Simulation summary

Crystal; Case; Functional; Remark; Result
amorphous Si3N4 with 4.3 NH2 and 4.3 NH per nm²; "surface N atom (bonded to 2 H and Si, and to Zr of the adsorbate; 0.1 Å above the adsorbate-free surface's top heavy atom) beside intact adsorbed ZrCl4, coverage 0.86 per nm²"; PBEsol ΔSCF on r2SCAN+rVV10 geometries; "its lab check passed, but had no case like this; one small patch, and a learned potential made the glass; the surface is metastable, as it has a lower form"; "N 1s core-electron binding energy (CEBE) from the adsorbate-free substrate's vacuum level on a scale anchored to one measured line 403.29 eV; XPS chemical shift of N 1s from the substrate component 2.13 eV"
the gas-phase dissociation Zr(NH2) → Zr + NH2; -; CCSD(T)//ωB97X-D3(BJ); "not checked against measurements; a ground state's spin is unsure; an atom's spin-orbit lowering may be too small"; bond strength (BDE, 0 K) 4.03 eV